Relaxed structures from a DFT study of these cases:
- an O vacancy with added F near the interface of orthorhombic Hf0.5Zr0.5O2(100) on amorphous Al2O3
- an O vacancy near the interface of orthorhombic Hf0.5Zr0.5O2(100) on amorphous Al2O3

They can include metastable forms and reference structures, such as a clean host or a free molecule. Learned potentials proposed many of the starting structures, and made any amorphous part.

A periodic cell (Al54FHf25O181Zr25, net moment 1 μB), relaxed in r2SCAN:
286
Lattice="11.3069 0 0 0.0483 11.343 0 0 0 24.4208" pbc="T T T"
O 7.093 3.986 0.043
O 6.181 1.618 0.082
O 3.603 8.208 0.106
O 7.503 8.723 0.117
O 4.464 10.804 0.088
O 1.375 3.428 0.157
O 4.676 4.509 0.216
O 8.608 6.144 0.16
O 10.06 10.105 0.378
O 8.952 2.202 0.485
O 11.114 6.468 0.486
O 1.79 11.012 0.514
Zr 6.401 11.12 0.934
Zr 1.895 1.669 1.132
Zr 8.848 4.278 1.145
Zr 4.121 6.415 1.053
Zr 11.075 8.331 1.208
Hf 1.065 5.09 1.402
Hf 9.854 0.652 1.549
Hf 5.523 3.068 1.451
Hf 7.525 7.237 1.502
Hf 3.234 9.76 1.453
O 3.763 1.867 1.794
O 1.525 8.622 2.037
O 8.15 10.985 1.951
O 10.636 4.064 2.063
O 5.904 6.201 2.245
O 9.43 7.95 2.419
O 0.394 1.184 2.498
O 2.776 5.664 2.514
O 5.07 10.232 2.461
O 7.289 3.438 2.564
O 6.023 1.237 2.684
O 3.836 8.024 2.727
O 1.615 3.432 2.78
O 8.357 5.7 2.796
O 10.557 10.325 2.857
O 0.345 6.438 3.05
O 7.083 8.561 3.097
O 2.623 10.985 3.1
O 9.37 1.792 3.229
O 4.868 3.962 3.217
Zr 4.318 0.671 3.73
Zr 8.791 9.693 3.693
Zr 11.136 2.938 3.783
Zr 2.053 7.488 3.765
Zr 6.589 5.156 3.873
Hf 7.512 1.846 4.06
Hf 3.068 4.104 4.102
Hf 9.871 6.401 4.082
Hf 5.316 8.689 4.074
Hf 0.784 10.975 4.1
O 3.129 2.06 4.624
O 0.951 8.964 4.614
O 7.624 11.095 4.565
O 9.975 4.362 4.665
O 5.438 6.644 4.731
O 2.44 5.873 5.108
O 9.213 8.139 5.093
O 4.678 10.414 5.109
O 0.132 1.343 5.153
O 6.916 3.564 5.21
O 3.505 8.183 5.336
O 5.746 1.334 5.365
O 1.291 3.645 5.419
O 8.078 5.873 5.403
O 10.363 10.443 5.44
O 11.282 6.715 5.678
O 8.632 1.887 5.84
O 4.343 4.322 5.843
O 6.585 8.847 5.808
O 2.096 11.148 5.832
Zr 4.1 6.428 6.321
Zr 1.896 1.856 6.426
Zr 8.724 4.007 6.424
Zr 11.046 8.707 6.391
Zr 6.518 10.923 6.383
Hf 0.968 5.255 6.724
Hf 7.834 7.481 6.686
Hf 3.267 9.758 6.73
Hf 9.97 0.675 6.776
Hf 5.477 2.886 6.764
O 10.396 2.998 7.134
F 5.989 6.235 7.222
O 3.74 1.771 7.317
O 10.324 5.025 7.343
O 1.58 8.638 7.287
O 8.321 10.748 7.268
O 2.746 5.674 7.713
O 9.562 7.922 7.703
O 0.549 1.018 7.824
O 7.287 3.39 7.849
O 5.058 10.231 7.793
O 3.966 7.956 7.942
O 6.129 1.161 8.038
O 10.666 10.176 8.041
O 1.482 3.476 8.071
O 8.162 5.83 8.076
O 7.158 8.511 8.421
O 4.878 3.986 8.496
O 0.473 6.465 8.496
O 2.721 10.767 8.534
O 9.371 1.438 8.666
Zr 2.186 7.433 9.022
Zr 4.38 0.579 9.065
Zr 11.061 2.732 9.111
Zr 8.861 9.699 9.079
Zr 6.594 5.079 9.164
Hf 9.889 6.273 9.231
Hf 0.841 10.801 9.319
Hf 3.05 4.005 9.354
Hf 5.414 8.604 9.4
Hf 7.575 1.791 9.479
O 5.389 6.55 9.795
O 3.159 1.972 9.926
O 9.976 4.257 9.915
O 0.989 8.819 9.956
O 7.646 11.107 9.97
O 2.456 5.732 10.251
O 9.306 8.049 10.35
O 0.176 1.145 10.391
O 6.952 3.531 10.472
O 4.752 10.322 10.521
O 8.079 5.812 10.616
O 10.289 10.391 10.639
O 5.719 1.322 10.729
O 1.298 3.468 10.748
O 3.563 8.061 10.666
O 6.788 8.853 11.02
O 8.859 1.982 11.223
O 4.37 4.233 11.21
O 11.093 6.534 11.161
O 2.147 10.928 11.207
Zr 1.9 1.554 11.577
Zr 4.116 6.267 11.646
Zr 11.056 8.698 11.624
Zr 8.646 4.133 11.723
Zr 6.516 10.836 11.734
Hf 0.832 5.053 11.914
Hf 7.909 7.386 11.954
Hf 3.4 9.537 12.117
Hf 10.029 0.582 12.194
Hf 5.38 2.755 12.212
O 5.931 6.79 12.348
O 10.488 4.083 12.653
O 8.451 10.665 12.714
O 3.459 1.981 12.769
O 2.386 5.915 12.757
O 1.515 8.51 12.785
O 0.408 1.609 12.983
O 7.11 3.413 13.033
O 9.68 8.068 13.121
O 11.126 10.326 13.101
O 6.14 0.932 13.222
O 8.369 5.705 13.155
O 5.206 9.807 13.195
O 3.838 7.703 13.44
O 7.392 8.251 13.825
O 9.436 1.97 13.94
O 1.387 3.864 13.932
Al 5.647 7.775 13.901
O 2.868 10.437 13.901
Al 10.987 2.959 13.975
O 4.43 3.817 14.136
Al 2.125 7.164 14.056
Al 8.674 9.497 14.085
Al 2.921 2.9 14.201
Al 1.199 9.905 14.19
Al 7.931 2.724 14.41
O 0.319 6.359 14.456
Al 10.181 7.341 14.733
Al 7.698 5.732 14.783
O 5.947 6.083 14.812
Al 6.405 0.34 14.852
Al 4.221 9.95 15.006
Al 4.486 5.18 15.21
O 1.586 8.421 15.293
O 7.781 10.552 15.266
Al 0.974 4.962 15.413
O 2.768 5.827 15.37
O 10.041 9.045 15.39
O 6.986 1.82 15.527
O 8.103 4.137 15.468
O 5.278 8.525 15.491
O 2.369 2.084 15.556
O 10.816 3.865 15.608
O 0.768 10.975 15.627
O 8.932 6.609 15.757
O 5.062 11.329 15.804
Al 1.649 0.896 16.508
O 3.237 9.945 16.523
Al 11.009 9.964 16.581
Al 9.39 3.98 16.696
O 4.448 4.888 16.961
Al 6.116 8.151 17.005
Al 2.211 8.65 16.952
Al 8.204 10.308 16.965
Al 7.322 1.997 17.218
O 1.167 5.245 17.231
O 9.074 2.322 17.309
O 7.854 8.634 17.334
O 6.65 6.461 17.433
O 9.809 10.898 17.441
Al 2.926 5.676 17.475
Al 4.336 11.013 17.49
O 0.456 1.394 17.745
Al 8.56 6.893 17.678
O 7.287 0.297 17.754
O 3.1 7.397 17.771
O 0.719 9.187 17.811
O 2.78 0.639 17.86
O 6.439 3.223 17.949
Al 5.938 4.867 17.922
O 5.345 9.434 17.922
O 8.994 5.088 18.009
Al 10.103 1.185 18.237
O 10.33 7.172 18.262
Al 0.217 5.873 18.603
O 5.05 0.304 19.01
Al 1.632 1.11 19.167
O 3.106 5.368 19.3
Al 0.037 8.36 19.305
Al 6.888 0.12 19.467
O 1.216 7.026 19.489
Al 4.993 9.251 19.608
O 1.665 2.868 19.737
O 5.844 4.967 19.685
O 7.974 6.832 19.723
O 10.19 2.136 19.781
O 10.851 4.764 19.793
Al 3.057 7.265 19.758
O 3.213 9.23 19.833
O 4.987 7.51 19.867
O 8.776 0.196 19.995
Al 9.035 5.157 19.966
O 0.513 11.21 19.968
O 9.818 8.925 20.137
Al 3.044 3.902 20.239
O 4.438 2.851 20.316
O 8.11 3.72 20.318
Al 6.298 6.487 20.346
Al 4.424 1.098 20.44
O 6.803 1.641 20.366
Al 0.076 3.224 20.414
O 6.419 10.03 20.356
O 2.743 0.574 20.513
Al 6.263 3.393 20.457
Al 8.591 1.996 20.635
Al 2.045 10.266 20.741
Al 10.24 10.613 20.659
O 0.812 8.968 20.969
Al 8.893 7.723 21.145
O 9.3 6.015 21.574
O 3.031 7.197 21.798
O 2.505 4.318 21.93
O 4.989 0.319 21.959
O 7.731 8.732 22.047
O 0.202 2.78 22.123
O 6.4 6.284 22.085
Al 6.31 10.323 22.104
O 6.212 3.541 22.274
O 8.723 2.079 22.403
O 0.455 6.376 22.425
Al 0.263 8.134 22.404
O 2.77 10.122 22.412
O 10.277 10.601 22.41
Al 2.116 5.927 22.632
O 5.284 8.922 22.559
Al 3.58 8.579 22.798
Al 1.78 3.005 22.911
O 9.858 8.015 22.903
Al 3.627 0.167 23.098
Al 6.576 7.807 23.119
Al 10.046 6.022 23.29
O 2.719 1.626 23.383
Al 7.271 2.515 23.386
Al 10.168 2.49 23.418
Al 6.032 5.002 23.399
Al 8.832 9.613 23.408
O 7.42 10.904 23.378
O 10.017 4.245 23.77
O 0.803 8.965 23.823
Al 0.23 10.705 23.82
O 11.125 1.125 24.236
O 5.912 6.71 24.345
O 2.402 5.864 24.363

A periodic cell (Al54FHf25O181Zr25, net moment 1 μB), relaxed in r2SCAN:
286
Lattice="11.3069 0 0 0.0483 11.343 0 0 0 24.4208" pbc="T T T"
O 7.11 3.945 0.021
O 6.205 1.575 0.082
O 1.381 3.402 0.147
O 8.614 6.119 0.149
O 3.613 8.173 0.097
O 7.498 8.709 0.125
O 4.486 10.772 0.074
O 4.697 4.472 0.224
O 10.071 10.081 0.367
O 8.997 2.172 0.498
O 11.128 6.45 0.506
O 1.815 10.981 0.51
Zr 6.429 11.068 0.926
Zr 4.138 6.38 1.043
Zr 1.916 1.644 1.123
Zr 8.857 4.241 1.135
Zr 11.094 8.326 1.21
Hf 1.072 5.058 1.398
Hf 3.262 9.731 1.441
Hf 9.876 0.615 1.538
Hf 5.534 3.014 1.45
Hf 7.551 7.212 1.501
O 3.789 1.815 1.778
O 1.551 8.588 2.042
O 8.172 10.942 1.967
O 10.646 4.037 2.059
O 5.925 6.189 2.242
O 9.448 7.908 2.403
O 5.11 10.181 2.432
O 0.415 1.128 2.482
O 2.79 5.629 2.513
O 7.304 3.391 2.554
O 6.059 1.196 2.715
O 3.874 7.984 2.708
O 1.624 3.38 2.764
O 8.37 5.657 2.781
O 10.596 10.254 2.834
O 0.379 6.394 3.092
O 7.121 8.524 3.129
O 2.658 10.915 3.11
O 9.387 1.738 3.218
O 4.875 3.937 3.2
Zr 2.108 7.44 3.746
Zr 8.821 9.671 3.7
Zr 4.373 0.593 3.753
Zr 11.138 2.888 3.771
Zr 6.593 5.096 3.841
Hf 9.893 6.364 4.049
Hf 7.545 1.795 4.101
Hf 3.07 4.052 4.092
Hf 5.342 8.616 4.07
Hf 0.812 10.907 4.077
O 3.184 2.001 4.601
O 0.947 8.862 4.64
O 7.708 11.066 4.647
O 10.015 4.346 4.65
O 5.435 6.582 4.726
O 0.174 1.29 5.116
O 2.406 5.825 5.119
O 9.237 8.098 5.081
O 4.716 10.326 5.066
O 6.925 3.507 5.187
O 3.519 8.111 5.324
O 5.816 1.249 5.426
O 1.317 3.56 5.398
O 8.093 5.816 5.354
O 10.393 10.386 5.418
O 8.879 2.031 5.802
O 4.285 4.242 5.836
O 11.104 6.563 5.816
O 2.098 11.102 5.811
O 6.612 8.75 5.87
Zr 4.086 6.343 6.324
Zr 1.971 1.813 6.412
Zr 8.761 4.048 6.41
Zr 11.021 8.643 6.395
Zr 6.557 10.799 6.51
Hf 10.049 0.661 6.711
Hf 0.928 5.131 6.742
Hf 7.848 7.357 6.66
Hf 3.222 9.694 6.689
Hf 5.491 2.848 6.759
F 6.042 5.8 7.033
O 3.778 1.735 7.313
O 10.606 3.942 7.288
O 1.553 8.52 7.276
O 8.44 10.958 7.287
O 2.707 5.654 7.716
O 4.873 10.327 7.661
O 0.5 1.132 7.758
O 7.268 3.388 7.78
O 9.449 8.028 7.762
O 8.522 5.597 7.928
O 3.969 7.901 7.942
O 10.729 10.207 8.013
O 6.167 1.116 8.089
O 1.619 3.41 8.078
O 0.347 6.319 8.446
O 6.971 9.483 8.45
O 9.43 1.794 8.498
O 4.913 3.935 8.517
O 6.925 7.44 8.506
O 2.655 10.772 8.498
Zr 6.655 5.156 9.049
Zr 2.141 7.376 9.01
Zr 4.379 0.549 9.051
Zr 11.13 2.869 9.091
Zr 8.94 9.825 9.097
Hf 0.857 10.831 9.328
Hf 7.623 1.875 9.429
Hf 3.121 3.988 9.395
Hf 9.866 6.415 9.359
Hf 5.408 8.443 9.431
O 5.198 6.344 9.839
O 3.173 1.943 9.945
O 0.945 8.798 9.918
O 10.104 4.402 10.015
O 7.835 11.257 10.086
O 0.2 1.195 10.336
O 2.39 5.714 10.257
O 7.03 3.616 10.363
O 9.291 8.158 10.4
O 4.758 10.32 10.504
O 8.081 5.891 10.56
O 10.342 10.455 10.647
O 5.744 1.355 10.733
O 3.543 8.044 10.654
O 1.312 3.46 10.76
O 6.784 8.864 11.018
O 8.934 2.081 11.186
O 11.085 6.623 11.19
O 2.12 10.907 11.205
O 4.306 4.174 11.271
Zr 1.884 1.55 11.57
Zr 8.642 4.173 11.686
Zr 4.082 6.228 11.669
Zr 11.073 8.761 11.66
Zr 6.521 10.855 11.692
Hf 0.782 5.061 11.878
Hf 7.897 7.428 11.974
Hf 3.407 9.528 12.108
Hf 10.001 0.626 12.191
Hf 5.324 2.707 12.251
O 5.905 6.834 12.321
O 10.458 4.13 12.689
O 8.455 10.679 12.726
O 3.427 1.938 12.812
O 2.317 5.923 12.75
O 1.513 8.533 12.791
O 0.381 1.633 12.968
O 7.09 3.389 12.981
O 8.322 5.719 13.124
O 9.684 8.091 13.144
O 11.124 10.363 13.124
O 6.113 0.897 13.224
O 5.207 9.772 13.19
O 3.811 7.689 13.439
O 7.389 8.259 13.84
O 9.415 1.979 13.931
O 1.368 3.862 13.939
Al 5.625 7.807 13.88
O 2.877 10.445 13.894
Al 10.966 2.978 13.972
O 4.409 3.812 14.141
Al 2.099 7.165 14.061
Al 8.677 9.512 14.094
Al 2.894 2.903 14.213
Al 1.207 9.928 14.197
Al 7.906 2.738 14.382
O 0.307 6.375 14.49
Al 7.677 5.755 14.767
O 5.926 6.092 14.787
Al 10.18 7.362 14.757
Al 6.405 0.33 14.856
Al 4.216 9.951 15.007
Al 4.475 5.186 15.203
O 1.577 8.436 15.293
O 7.783 10.555 15.278
O 8.077 4.151 15.439
Al 0.962 4.961 15.414
O 2.757 5.828 15.368
O 10.031 9.06 15.417
O 6.976 1.824 15.511
O 5.268 8.524 15.489
O 2.372 2.111 15.592
O 10.796 3.873 15.608
O 0.775 10.988 15.64
O 8.919 6.611 15.751
O 5.063 11.323 15.811
Al 1.66 0.904 16.519
O 3.234 9.941 16.523
Al 11.018 9.973 16.593
Al 9.362 3.993 16.672
O 4.447 4.887 16.953
Al 6.114 8.147 16.996
Al 2.209 8.645 16.952
Al 8.213 10.303 16.973
Al 7.314 1.989 17.206
O 1.165 5.228 17.231
O 9.065 2.33 17.281
O 7.852 8.631 17.34
O 6.645 6.457 17.42
Al 2.921 5.664 17.47
O 9.816 10.908 17.453
Al 4.336 10.999 17.494
O 0.467 1.401 17.75
Al 8.552 6.888 17.68
O 7.295 0.294 17.76
O 3.09 7.386 17.771
O 0.718 9.178 17.817
O 2.782 0.625 17.87
O 6.434 3.213 17.945
Al 5.936 4.86 17.911
O 5.339 9.419 17.92
O 8.969 5.081 18.002
Al 10.11 1.211 18.197
O 10.327 7.153 18.257
Al 0.213 5.853 18.6
O 5.052 0.282 19.012
Al 1.634 1.092 19.178
O 3.103 5.351 19.295
Al 0.038 8.34 19.305
Al 6.889 0.099 19.473
O 1.209 7.002 19.491
Al 4.989 9.232 19.605
O 1.657 2.848 19.741
O 5.844 4.956 19.674
O 7.97 6.818 19.719
O 10.172 2.105 19.768
O 10.838 4.734 19.777
Al 3.052 7.246 19.756
O 3.209 9.211 19.831
O 4.981 7.491 19.865
O 8.744 0.163 20.044
Al 9.026 5.136 19.959
O 0.517 11.193 19.975
O 9.82 8.906 20.134
Al 3.038 3.884 20.232
O 4.431 2.834 20.301
O 8.106 3.697 20.316
Al 6.295 6.472 20.343
Al 4.43 1.083 20.441
O 6.787 1.627 20.365
Al 0.061 3.196 20.405
Al 6.255 3.378 20.437
O 6.416 10.002 20.353
O 2.748 0.555 20.52
Al 8.578 1.968 20.638
Al 2.045 10.247 20.742
Al 10.234 10.598 20.656
O 0.817 8.944 20.968
Al 8.897 7.701 21.139
O 9.306 5.995 21.566
O 3.03 7.172 21.794
O 2.503 4.293 21.927
O 4.998 0.298 21.958
O 7.737 8.704 22.049
O 0.195 2.752 22.112
O 6.405 6.259 22.079
Al 6.316 10.296 22.1
O 6.191 3.52 22.259
O 8.716 2.061 22.407
O 0.459 6.35 22.433
Al 0.268 8.11 22.402
O 2.776 10.098 22.411
O 10.289 10.572 22.406
Al 2.12 5.9 22.632
O 5.29 8.894 22.554
Al 3.585 8.553 22.791
Al 1.777 2.975 22.899
O 9.865 7.99 22.903
Al 3.635 0.141 23.096
Al 6.58 7.78 23.117
Al 10.052 5.999 23.288
O 2.726 1.602 23.375
Al 7.243 2.487 23.352
Al 10.171 2.463 23.419
Al 6.041 4.975 23.395
Al 8.845 9.589 23.398
O 7.435 10.875 23.369
O 10.03 4.222 23.766
O 0.814 8.938 23.82
Al 0.248 10.681 23.808
O 11.148 1.095 24.22
O 5.921 6.676 24.338
O 2.415 5.83 24.361

A periodic cell (Al54FHf25O181Zr25, charge +1), relaxed in r2SCAN:
286
Lattice="11.3069 0 0 0.0483 11.343 0 0 0 24.4208" pbc="T T T"
O 7.111 3.939 0.016
O 6.211 1.571 0.081
O 8.614 6.122 0.148
O 3.616 8.176 0.098
O 7.488 8.723 0.134
O 4.49 10.774 0.082
O 1.383 3.402 0.151
O 4.7 4.473 0.228
O 10.072 10.088 0.366
O 9.017 2.176 0.508
O 11.132 6.45 0.51
O 1.817 10.979 0.517
Zr 6.437 11.058 0.913
Zr 4.139 6.38 1.038
Zr 1.919 1.642 1.118
Zr 8.861 4.243 1.123
Zr 11.097 8.33 1.198
Hf 5.538 3.009 1.443
Hf 1.077 5.059 1.393
Hf 3.263 9.73 1.441
Hf 9.885 0.616 1.532
Hf 7.547 7.213 1.496
O 3.792 1.808 1.791
O 1.552 8.585 2.042
O 8.177 10.945 1.972
O 10.644 4.055 2.074
O 5.915 6.202 2.255
O 9.451 7.907 2.395
O 5.108 10.185 2.448
O 0.419 1.129 2.483
O 2.796 5.629 2.514
O 7.303 3.393 2.551
O 6.064 1.197 2.714
O 3.877 7.986 2.716
O 1.629 3.381 2.768
O 8.363 5.656 2.778
O 10.6 10.253 2.834
O 0.392 6.388 3.094
O 7.12 8.53 3.124
O 2.659 10.914 3.12
O 9.394 1.74 3.221
O 4.875 3.935 3.2
Zr 4.37 0.6 3.738
Zr 2.115 7.44 3.741
Zr 8.818 9.677 3.68
Zr 11.142 2.885 3.765
Zr 6.582 5.095 3.832
Hf 9.907 6.342 4.02
Hf 7.552 1.807 4.081
Hf 3.071 4.055 4.09
Hf 5.343 8.629 4.071
Hf 0.814 10.9 4.076
O 3.193 2.008 4.613
O 0.944 8.857 4.635
O 7.72 11.084 4.646
O 10.019 4.336 4.661
O 5.47 6.6 4.761
O 0.172 1.281 5.119
O 2.41 5.824 5.118
O 9.238 8.08 5.059
O 4.717 10.341 5.099
O 6.923 3.507 5.189
O 8.094 5.792 5.345
O 3.527 8.117 5.333
O 5.819 1.254 5.416
O 1.316 3.553 5.404
O 10.377 10.375 5.417
O 8.873 2.034 5.814
O 4.32 4.269 5.838
O 11.099 6.56 5.812
O 6.647 8.797 5.844
O 2.098 11.089 5.824
Zr 4.085 6.35 6.332
Zr 1.965 1.798 6.408
Zr 8.749 4.046 6.412
Zr 11.035 8.637 6.383
Zr 6.554 10.838 6.47
Hf 7.887 7.374 6.563
Hf 10.04 0.648 6.704
Hf 5.492 2.847 6.748
Hf 0.919 5.125 6.73
Hf 3.248 9.694 6.707
F 6.045 5.969 7.146
O 3.784 1.722 7.311
O 10.574 3.973 7.309
O 1.554 8.531 7.269
O 8.413 10.935 7.314
O 2.691 5.643 7.708
O 4.943 10.242 7.744
O 0.489 1.137 7.752
O 7.263 3.389 7.785
O 9.45 8.035 7.751
O 8.422 5.673 7.954
O 3.917 7.896 7.96
O 10.762 10.216 8.002
O 6.164 1.116 8.072
O 1.603 3.402 8.076
O 0.329 6.316 8.442
O 6.884 7.823 8.38
O 9.428 1.769 8.501
O 4.902 3.942 8.508
O 7.078 9.256 8.47
O 2.681 10.782 8.496
Zr 2.097 7.366 9.004
Zr 4.388 0.572 9.054
Zr 11.119 2.866 9.091
Zr 6.635 5.089 9.091
Zr 9.031 9.841 9.105
Hf 0.885 10.843 9.335
Hf 7.631 1.832 9.437
Hf 3.1 3.988 9.386
Hf 9.846 6.409 9.358
Hf 5.271 8.528 9.474
O 5.279 6.422 9.814
O 3.172 1.95 9.947
O 0.932 8.805 9.915
O 10.063 4.394 10.003
O 7.795 11.198 10.043
O 2.41 5.718 10.248
O 0.209 1.204 10.329
O 7.02 3.573 10.381
O 9.268 8.158 10.395
O 4.718 10.342 10.53
O 8.051 5.889 10.556
O 5.746 1.339 10.731
O 3.526 8.055 10.66
O 10.358 10.463 10.652
O 1.304 3.477 10.761
O 6.712 8.844 11.02
O 8.921 2.048 11.185
O 4.337 4.189 11.246
O 11.081 6.617 11.184
O 2.104 10.912 11.209
Zr 1.878 1.558 11.575
Zr 8.638 4.17 11.694
Zr 4.089 6.23 11.659
Zr 11.069 8.755 11.673
Zr 6.514 10.842 11.709
Hf 0.781 5.063 11.903
Hf 7.868 7.43 11.973
Hf 3.388 9.538 12.143
Hf 9.998 0.626 12.223
Hf 5.331 2.708 12.253
O 5.896 6.807 12.341
O 10.45 4.117 12.686
O 2.334 5.928 12.741
O 8.449 10.665 12.715
O 3.429 1.946 12.804
O 1.506 8.53 12.794
O 0.383 1.629 12.976
O 7.096 3.386 12.987
O 8.314 5.72 13.118
O 9.672 8.085 13.138
O 11.116 10.356 13.131
O 6.119 0.903 13.225
O 5.192 9.794 13.198
O 3.809 7.7 13.436
O 7.372 8.266 13.829
O 9.416 1.967 13.931
O 1.365 3.872 13.918
Al 5.617 7.789 13.899
O 2.86 10.45 13.91
Al 10.969 2.974 13.982
O 4.412 3.808 14.135
Al 2.104 7.16 14.067
Al 8.67 9.505 14.099
Al 2.891 2.906 14.21
Al 1.192 9.926 14.219
Al 7.908 2.732 14.39
O 0.308 6.367 14.47
Al 7.68 5.745 14.77
O 5.927 6.085 14.797
Al 10.182 7.358 14.755
Al 6.396 0.333 14.863
Al 4.209 9.953 15.022
Al 4.474 5.177 15.208
O 1.576 8.429 15.297
O 7.777 10.556 15.275
O 8.091 4.145 15.438
Al 0.965 4.961 15.416
O 2.757 5.822 15.356
O 10.035 9.058 15.408
O 6.971 1.827 15.516
O 5.258 8.522 15.494
O 2.332 2.123 15.579
O 10.803 3.867 15.608
O 0.763 10.988 15.648
O 8.917 6.613 15.744
O 5.052 11.331 15.813
Al 1.644 0.912 16.525
O 3.225 9.945 16.532
Al 11.006 9.973 16.602
Al 9.369 3.984 16.683
O 4.439 4.881 16.955
Al 6.106 8.145 17.004
Al 2.205 8.645 16.961
Al 8.199 10.304 16.975
Al 7.31 1.992 17.212
O 1.164 5.236 17.228
O 9.062 2.324 17.292
O 7.845 8.629 17.334
O 6.641 6.455 17.421
Al 2.92 5.664 17.483
O 9.801 10.902 17.455
Al 4.327 11.007 17.501
Al 8.548 6.889 17.681
O 7.279 0.295 17.756
O 0.452 1.396 17.759
O 3.095 7.386 17.769
O 0.714 9.181 17.82
O 2.78 0.644 17.867
Al 5.93 4.862 17.916
O 5.336 9.427 17.919
O 6.43 3.215 17.953
O 8.973 5.082 18
Al 10.096 1.198 18.224
O 10.323 7.159 18.255
Al 0.21 5.861 18.599
O 5.046 0.279 19.022
Al 1.629 1.1 19.18
O 3.102 5.356 19.301
Al 0.035 8.344 19.307
Al 6.886 0.104 19.472
O 1.21 7.009 19.487
Al 4.989 9.242 19.606
O 1.658 2.857 19.741
O 5.836 4.961 19.676
O 7.967 6.821 19.718
O 10.176 2.121 19.78
O 10.838 4.746 19.781
Al 3.053 7.253 19.758
O 3.209 9.218 19.832
O 4.981 7.5 19.865
O 8.758 0.177 20.016
Al 9.026 5.141 19.96
O 0.514 11.197 19.976
O 9.817 8.91 20.138
Al 3.041 3.888 20.234
O 4.432 2.835 20.299
O 8.101 3.705 20.318
Al 6.291 6.476 20.343
Al 4.424 1.085 20.445
O 6.792 1.628 20.369
Al 0.066 3.21 20.41
Al 6.253 3.38 20.429
O 6.425 10.005 20.353
O 2.742 0.562 20.524
Al 8.581 1.979 20.638
Al 2.042 10.252 20.743
Al 10.235 10.602 20.654
O 0.815 8.949 20.969
Al 8.892 7.704 21.136
O 9.303 6.001 21.568
O 3.028 7.177 21.794
O 2.509 4.295 21.93
O 4.999 0.301 21.961
O 0.201 2.758 22.117
O 6.399 6.264 22.081
O 7.738 8.706 22.056
Al 6.317 10.298 22.097
O 6.183 3.523 22.254
O 8.715 2.064 22.411
O 0.458 6.352 22.434
Al 0.268 8.111 22.399
O 2.774 10.103 22.414
O 10.283 10.576 22.405
Al 2.121 5.902 22.629
O 5.288 8.899 22.556
Al 3.583 8.557 22.79
Al 1.782 2.977 22.901
O 9.867 7.993 22.913
Al 3.638 0.142 23.098
Al 6.576 7.784 23.118
Al 7.23 2.486 23.335
Al 10.052 6.004 23.284
O 2.732 1.605 23.386
Al 10.175 2.465 23.416
Al 6.043 4.975 23.39
Al 8.848 9.591 23.394
O 7.437 10.88 23.367
O 10.034 4.226 23.767
O 0.817 8.942 23.817
Al 0.25 10.683 23.8
O 11.157 1.095 24.217
O 5.929 6.676 24.345
O 2.418 5.832 24.36
